Computed values

[r2SCAN + SOC + Boltzmann transport with a constant mean free path] Heusler CuAuZn2 (space group Fm-3m), r2SCAN structure (remark: the same calculation in r2SCAN missed its lab check; the lattice has imaginary phonons at 295 K in one or more functionals): low-field ordinary Hall constant at 295 K (positive if hole-like) = 0.500 ×10⁻¹⁰ m³/C
[HSE06 + Boltzmann transport with a constant mean free path] NiCaGeH (space group P4/nmm, No. 129), relaxed using the r2SCAN functional (remark: the same calculation in r2SCAN missed its lab check; so anisotropic that a polycrystal's value can lie far from the mean): ordinary low-field Hall coefficient RH for B ∥ a at 295 K (negative for electrons) = 5.84 ×10⁻¹⁰ m³/C, ordinary weak-field Hall coefficient at 295 K with the field along the c axis (negative for electron-like carriers) = -0.835 ×10⁻¹⁰ m³/C, directionally averaged low-field Hall coefficient R0 at T = 295 K = 3.62 ×10⁻¹⁰ m³/C
[r2SCAN + SOC + Boltzmann transport with a constant mean free path] Al₃CuLa (space group I4mm, No. 107), relaxed using the r2SCAN functional (remark: the same calculation in r2SCAN missed its lab check): ordinary low-field Hall coefficient RH for B ∥ a at 295 K (negative for electrons) = 4.17 ×10⁻¹⁰ m³/C, ordinary weak-field Hall coefficient at 295 K with the field along the c axis (negative for electron-like carriers) = 4.33 ×10⁻¹⁰ m³/C, directionally averaged low-field Hall coefficient R0 at T = 295 K = 4.22 ×10⁻¹⁰ m³/C
[r2SCAN + SOC + Boltzmann transport with a constant relaxation time] C15 LaPt2 (space group Fd-3m), r2SCAN structure (remark: the same calculation in r2SCAN missed its lab check on Hall coefficients for a constant mean free path): low-field ordinary Hall constant at 295 K (positive if hole-like) = 10.9 ×10⁻¹⁰ m³/C